DFT results

beta-RbCuC2 by r2SCAN meta-GGA -> formation energy 0.18 eV per atom
VCrPt2 [P4/mmm], 4 + 4 superlattice by MACE-MPA-0 (machine-learned potential) -> formation energy -0.36 eV per atom
Ga2GeTe [R-3m] by DFT-LDA (remark: doubtful: it includes the strain energy of another functional's geometry) -> formation energy -0.01 eV per atom
PbSn2S2Te [Cmc21] by PET-MAD-S 1.6 (machine-learned potential) -> formation energy -0.44 eV per atom